Computed values

| compound | space group | case | functional | remark | defect formation energy [eV] |
|---|---|---|---|---|---|
| Ti3Ru2 | P4/mmm | neutral antisite ruthenium on the titanium sublattice (RuTi) (site 2 of 4), 40-atom cell, Ru-rich | HSE | doubtful: it includes the strain energy of another functional's geometry | -2.43 |
| Mo3Rh5 | Amm2 | neutral rhodium vacancy (VRh) (site 1 of 3), 32-atom cell, Mo-rich | HSE | doubtful: it includes the strain energy of another functional's geometry | 2.75 |
| Sb6STe8 | - | neutral antimony vacancy (VSb) (site 3 of 3) in a sheet, 30-atom cell, from the pure elements | GGA-PBEsol | - | 1.96 |
| V2S | P4/nmm | neutral sulfur vacancy (Vac_S), 24-atom cell, V-rich | MACE-MPA-0 (machine-learned potential) | doubtful: it includes the strain energy of another functional's geometry | 0.90 |
| NaCuMnSe2 | Cm | neutral Se interstitial, 30-atom cell, from the pure elements | HSE | doubtful: it includes the strain energy of another functional's geometry | 3.51 |
| TiMo3S6Te2 | P1 | neutral sulfur vacancy (VS) (site 5 of 6), 24-atom cell, from the pure elements | HSE06+D3(BJ) | doubtful: it includes the strain energy of another functional's geometry | 4.20 |
| BaCaMg | I4mm | neutral barium vacancy (VBa), 27-atom cell, from the pure elements | PET-OMat-S (machine-learned potential) | - | 1.11 |
| NaSr2InBr6 | R3 | neutral strontium vacancy (VSr) (site 2 of 2), 30-atom cell, from the pure elements | HSE | doubtful: it includes the strain energy of another functional's geometry | 5.53 |